Simulation summary

DFT-r2SCAN run on hexagonal La₃In [P6₃/mmc] finished: G-modulus = 16.8 GPa, elastic modulus = 43.9 GPa, Poisson's ratio (μ) = 0.30, density ρ = 6.69 g/cm^3, K = 37.4 GPa, universal anisotropy index (5G_V/GR + KV/KR − 6) = 0.14
r2SCAN+rVV10 run on Sr3Te2S [I4/mmm] finished: G-modulus = 26.1 GPa, elastic modulus = 64.2 GPa, Poisson's ratio (μ) = 0.23, density ρ = 4.49 g/cm^3, K = 40.0 GPa, universal anisotropy index (5G_V/GR + KV/KR − 6) = 0.82
r2SCAN+rVV10 run on monoclinic PbCl₄ [C2/c] finished: G-modulus = 5.7 GPa, elastic modulus = 14.4 GPa, Poisson's ratio (μ) = 0.25, density ρ = 3.93 g/cm^3, K = 9.8 GPa, universal anisotropy index (5G_V/GR + KV/KR − 6) = 1.8
DFT-r2SCAN run on monoclinic Y₃Rh₂Ga₄ [C2/m] finished: G-modulus = 38.2 GPa, elastic modulus = 101 GPa, Poisson's ratio (μ) = 0.32, density ρ = 6.99 g/cm^3, K = 87.6 GPa, universal anisotropy index (5G_V/GR + KV/KR − 6) = 0.87
DFT-r2SCAN run on tetragonal Ti₃Mn [P4/mmm] finished: G-modulus = 47.9 GPa, elastic modulus = 128 GPa, Poisson's ratio (μ) = 0.34, density ρ = 5.40 g/cm^3, K = 129 GPa, universal anisotropy index (5G_V/GR + KV/KR − 6) = 1.0
DFT-r2SCAN run on monoclinic K₂Pt(H₂O₂)(CN)₄ [C2/c] finished: G-modulus = 8.0 GPa, elastic modulus = 21.1 GPa, Poisson's ratio (μ) = 0.31, density ρ = 2.89 g/cm^3, K = 16.6 GPa, universal anisotropy index (5G_V/GR + KV/KR − 6) = 0.89
DFT-r2SCAN run on tetragonal Ti₄Nb₃Sn [P4/mmm] finished: G-modulus = 44.2 GPa, elastic modulus = 119 GPa, Poisson's ratio (μ) = 0.34, density ρ = 6.84 g/cm^3, K = 125 GPa, universal anisotropy index (5G_V/GR + KV/KR − 6) = 0.66
r2SCAN+rVV10 run on InSb2Se [Cm] finished: G-modulus = 17.8 GPa, elastic modulus = 45.2 GPa, Poisson's ratio (μ) = 0.27, density ρ = 6.34 g/cm^3, K = 27.8 GPa, universal anisotropy index (5G_V/GR + KV/KR − 6) = 1.8
DFT-r2SCAN run on orthorhombic Mg₂PtIrO₈ [Cmmm] finished: G-modulus = 73.1 GPa, elastic modulus = 190 GPa, Poisson's ratio (μ) = 0.30, density ρ = 7.16 g/cm^3, K = 153 GPa, universal anisotropy index (5G_V/GR + KV/KR − 6) = 3.0
DFT-r2SCAN run on cubic YIrPdIn [F-43m] finished: G-modulus = 25.6 GPa, elastic modulus = 72.3 GPa, Poisson's ratio (μ) = 0.41, density ρ = 11.1 g/cm^3, K = 137 GPa, universal anisotropy index (5G_V/GR + KV/KR − 6) = 7.0
DFT-r2SCAN run on hexagonal Sc₃NiPt₂Sn₃ [P-62m] finished: G-modulus = 64.2 GPa, elastic modulus = 165 GPa, Poisson's ratio (μ) = 0.28, density ρ = 9.28 g/cm^3, K = 125 GPa, universal anisotropy index (5G_V/GR + KV/KR − 6) = 0.27
DFT-r2SCAN run on tetragonal Ba₂AuSn [P4/mmm] finished: G-modulus = 16.8 GPa, elastic modulus = 42.9 GPa, Poisson's ratio (μ) = 0.28, density ρ = 7.06 g/cm^3, K = 31.6 GPa, universal anisotropy index (5G_V/GR + KV/KR − 6) = 0.17
DFT-r2SCAN run on hexagonal UCo₃B₂ [P6/mmm] finished: G-modulus = 135 GPa, elastic modulus = 342 GPa, Poisson's ratio (μ) = 0.26, density ρ = 11.3 g/cm^3, K = 241 GPa, universal anisotropy index (5G_V/GR + KV/KR − 6) = 0.10
DFT-r2SCAN run on Sr4GaSn3 [Pmm2] finished: G-modulus = 25.5 GPa, elastic modulus = 61.8 GPa, Poisson's ratio (μ) = 0.21, density ρ = 4.74 g/cm^3, K = 35.9 GPa, universal anisotropy index (5G_V/GR + KV/KR − 6) = 0.17
DFT-r2SCAN run on monoclinic K₂Ag(CO₃)₂ [C2/m] finished: G-modulus = 13.9 GPa, elastic modulus = 36.3 GPa, Poisson's ratio (μ) = 0.31, density ρ = 3.23 g/cm^3, K = 24.1 GPa, universal anisotropy index (5G_V/GR + KV/KR − 6) = 3.3
r2SCAN+rVV10 run on tetragonal BaAu₂P [I-4m2] finished: G-modulus = 32.2 GPa, elastic modulus = 84.6 GPa, Poisson's ratio (μ) = 0.31, density ρ = 9.63 g/cm^3, K = 75.8 GPa, universal anisotropy index (5G_V/GR + KV/KR − 6) = 0.97